Simulation summary

Ga4In3P6As (R3m) was studied in MACE-MPA-0+D3(BJ) (machine-learned potential) (remark: without LO-TO splitting), where its ω_max(Γ) equals 367 cm⁻¹. Within HSE06 hybrid DFT, Hf3Mn2Pd (P4/mmm) (remark: without LO-TO splitting) is found to have an ω_max(Γ) of 274 cm⁻¹. Pb5Sn3Rh4 (P-43m) (+2.4% uniaxial strain along [110], other dimensions held) was studied in r2SCAN meta-GGA (remark: without LO-TO splitting), where its ω_max(Γ) equals 146 cm⁻¹. Within GGA-PBEsol, Hg5SSeTe3 (R3m) (-2% uniaxial strain along [0001]) (remark: without LO-TO splitting) is found to have an ω_max(Γ) of 243 cm⁻¹. Within GGA-PBEsol, Ba5OSe4 (Immm) (remark: without LO-TO splitting) is found to have an ω_max(Γ) of 225 cm⁻¹. Within r2SCAN meta-GGA, Al6Ir2CoTi3 (Cmmm) (at 10 GPa) (remark: without LO-TO splitting) is found to have an ω_max(Γ) of 411 cm⁻¹. MgZn4S5 (I-4) was studied in r2SCAN meta-GGA (remark: without LO-TO splitting), where its ω_max(Γ) equals 363 cm⁻¹. Within r2SCAN meta-GGA, Ge4SnSSe4 (R3m) (remark: without LO-TO splitting) is found to have an ω_max(Γ) of 257 cm⁻¹. ScYSe2O6F2 (Pm) was studied in SevenNet-0 (machine-learned potential) (remark: without LO-TO splitting), where its ω_max(Γ) equals 821 cm⁻¹. Within GGA-PBEsol, NbGe2 (Fddd) (remark: without LO-TO splitting) is found to have an ω_max(Γ) of 279 cm⁻¹. Within r2SCAN meta-GGA, PbSe2 (Pa-3) (remark: without LO-TO splitting) is found to have an ω_max(Γ) of 270 cm⁻¹. Within PET-OMAD-S (machine-learned potential), CuPt5Zn2 (I4/mmm) (remark: without LO-TO splitting) is found to have an ω_max(Γ) of 223 cm⁻¹. TiHf2S2Se4 (P3m1) (-1.5% biaxial strain in the (0001) plane) was studied in rVV10 (remark: without LO-TO splitting), where its ω_max(Γ) equals 320 cm⁻¹. LiCuC2 (P4/mmm) was studied in r2SCAN meta-GGA (remark: without LO-TO splitting), where its ω_max(Γ) equals 2016 cm⁻¹. Cd2GeSiN4 (I-4) (on the lattice of Zn2GeSiN4) was studied in r2SCAN meta-GGA (remark: without LO-TO splitting), where its ω_max(Γ) equals 1012 cm⁻¹. Sc3N2 (R-3m) was studied in DFT-LDA (remark: without LO-TO splitting), where its ω_max(Γ) equals 543 cm⁻¹.